Simulation summary

With transition-state theory on r2SCAN+rVV10 (no better than guessing on published processes), we obtain for the initial uptake of bis(ethylbenzene)molybdenum with no inhibitor on bare cubic TaN(100), distorted versus amorphous SiO2 with 4.1 OH per nm² (precursor partial pressure 10 Pa) (remark: this method missed its lab check on sticking probabilities; first steps on ideal surfaces, not a film's selectivity; one patch of a glass that a learned potential made; the limits are for a further step that takes 1 s or no time; the slab has a lower form; this approach missed its lab check on selectivity; uptake on SiO2 is rough; uptake on TaN(100) may be too high) a lower limit of the base-10 logarithm of the rate of uptake on TaN(100) relative to that on SiO2 at 150 °C of 5.9, a lower limit of the base-10 logarithm of the rate of uptake on TaN(100) relative to that on SiO2 at 250 °C of 5.9, a lower limit of the base-10 logarithm of the rate of uptake on TaN(100) relative to that on SiO2 at 350 °C of 5.9, an upper bound of the log10 uptake-rate ratio of TaN(100) to SiO2 at 150 °C of 7.4, an upper bound of the log10 uptake-rate ratio of TaN(100) to SiO2 at 250 °C of 9.7 and an upper bound of the log10 uptake-rate ratio of TaN(100) to SiO2 at 350 °C of 11.3.